{"formula": "Si2HCl5", "sg": "P21/c", "case": "+3.6% uniaxial strain along [001]", "xc": "r²SCAN+D3(BJ)", "remark": "doubtful", "m_e* [m_e]": 2.24}
{"formula": "Sn4N2TeSe", "sg": "P-6m2", "xc": "PET-MAD-S 1.6 (machine-learned potential)", "lowest ω_opt(Γ) (< 0 if imaginary) [cm⁻¹]": -75.26}
{"formula": "ordered GeZnSe0.5Te1.5", "sg": "P3m1", "xc": "r²SCANh", "calculated energy gap [eV]": 0.67}
{"formula": "GaIn2N3 (gallium indium nitride)", "sg": "Amm2", "xc": "HSE06", "calculated energy gap [eV]": 0.94}
{"formula": "V2IrNi2Si4 (vanadium iridium nickel silicide)", "sg": "P3m1", "case": "-2% uniaxial strain along [0001]", "xc": "PBEsol", "mean atomic volume [Å³ per atom]": 14.0}
{"formula": "Y2CuGe6 (yttrium copper germanide)", "sg": "Amm2", "case": "+2% uniaxial strain along [010]", "xc": "PET-OMat-S (machine-learned potential)", "mean atomic volume [Å³ per atom]": 20.0}
{"formula": "Ti3NbAl2N2 (titanium niobium aluminum nitride)", "sg": "P3m1", "xc": "PET-MAD-S 1.6 (machine-learned potential)", "mean atomic volume [Å³ per atom]": 13.4}
{"formula": "SrEu3Mg4 intermetallic", "sg": "P4/mmm", "xc": "HSE06", "elastic stiffness c13 [GPa]": 15.15, "elastic stiffness c33 [GPa]": 30.03, "elastic stiffness c44 [GPa]": 20.27, "maximum site-projected spin moment [μB]": 7.143, "Voigt-Reuss-Hill Poisson ratio ν_VRH": 0.222, "aggregate compressional wave velocity V_P [km s⁻¹]": 3.210}
{"formula": "C2H6Zn", "sg": "P21/c", "xc": "B3LYP", "calculated energy gap [eV]": 5.80}
{"formula": "TiCo7 intermetallic", "sg": "P-6m2", "xc": "PBEsol+SOC", "remark": "doubtful", "magnetization M [Bohr magnetons per atom]": 1.06}
{"formula": "ordered Al0.25Ga0.75N", "sg": "Amm2", "case": "on the lattice of AlIn3N4", "xc": "TPSSh", "calculated energy gap [eV]": 1.53, "measured": "Al0.25Ga0.75N (alloy, amorphous): optical gap = 4.1 eV (film, from transmission cutoff near 300 nm, UV-visible transmission)"}
{"formula": "Mg3Nb2S8 (magnesium niobium sulfide)", "sg": "C2/m", "xc": "r2SCAN", "m_e* [m_e]": 2.05}
{"formula": "Zr5Cu2In intermetallic", "sg": "I4/mmm", "xc": "PET-OMat-S (machine-learned potential)", "mean atomic volume [Å³ per atom]": 19.8}
{"formula": "C6H8N2", "sg": "P21/c", "case": "at 1.5 GPa", "xc": "r²SCAN+D3(BJ)", "lowest ω_opt(Γ) (< 0 if imaginary) [cm⁻¹]": 77.88}
{"formula": "Ga3Se2S", "sg": "P3m1", "case": "-0.75% biaxial strain in the (0001) plane", "xc": "rev-vdW-DF2", "calculated energy gap [eV]": 0.92}
{"formula": "BeCd2Se2Te", "sg": "P3m1", "xc": "MACE-MPA-0 (machine-learned potential)", "polycrystalline shear modulus in the Voigt-Reuss-Hill approximation [GPa]": 18.72, "Hill-averaged Young's modulus [GPa]": 49.80, "elastic stiffness c11 [GPa]": 76.25, "elastic stiffness c12 [GPa]": 33.97, "elastic stiffness c13 [GPa]": 30.65, "elastic stiffness c33 [GPa]": 98.23}